Calculated properties

Crystal  Symmetry  Method  Average LO phonon energy [meV]
LiSiB6  Cmce  r2SCAN  36
RbHoS2  R-3m  r²SCAN+rVV10 and r²SCAN  35
In2SnTeO8  Cmmm  r2SCAN  63
P2Te4O13  P21/c  r²SCAN+rVV10 and r²SCAN  59
half-Heusler TiRhSb  -  r2SCAN  34
M'-fergusonite erbium tantalate  -  r2SCAN  70
MgSeO3  Pnma  r2SCAN  69
LaAgOSe  P4/nmm  r2SCAN  34
NaSm3SiS7  P63  r2SCAN  33
SrPd2S4  P21/m  r2SCAN  14
La3CuSiSe7  P63  r²SCAN+rVV10 and r²SCAN  23
gallium(III) nitride  P42/mnm  r2SCAN  89
half-Heusler HfRhSb  -  r2SCAN  29
zinc-blende CdTe  F-43m  r²SCAN+rVV10 and r²SCAN  21
GaPO2S2  C2  r2SCAN  53
BaAg2SiSe3S  P1  r²SCAN+rVV10 and r²SCAN  19
TlCuHfSe3  Cmcm  r2SCAN  18
MgZnSi2As4  I-4  r2SCAN  39
AuAlSe2  Ibam  r²SCAN+rVV10 and r²SCAN  42
CsNdHgSe3  Cmcm  r²SCAN+rVV10 and r²SCAN  20
Sr3SnSe4  Pmm2  r²SCAN+rVV10 and r²SCAN  19
ordered Sr0.375Ca0.625Te  R-3m  r²SCAN+rVV10 and r²SCAN  25
PrCuO2  R-3m  r2SCAN  46
CaAg2TiS4  I-42m  r2SCAN  35
Pr3Sb5O12  I-43m  r2SCAN  48
La2Se2S  Cmc21  r²SCAN+rVV10 and r²SCAN  26
Sr2MgP2  Cmc21  r²SCAN+rVV10 and r²SCAN  36
AlSiTe  R-3m  r²SCAN+rVV10 and r²SCAN  37
CsTmS2  P63/mmc  r²SCAN+rVV10 and r²SCAN  34
lithium aluminum telluride  I-42d  r²SCAN+rVV10 and r²SCAN  40
Ba2Mg2Sb2O  P63/mmc  r²SCAN+rVV10 and r²SCAN  25
Sr2TeF2  I4/mmm  r2SCAN  28